- zinc-blende gallium monoarsenide (F-43m), nearest-neighbor As<sub>Ga</sub>–V<sub>Ga</sub> pair, charge -2, spin 1/2, about Cs symmetry, nucleus: Ga with 4 As at 2.45 to 2.46 Å, 6.11 Å from the atom with the most spin, mean of 2 alike: PBEsol on HSE06 geometries net spin on the atom (in its Voronoi cell) 0.009 electrons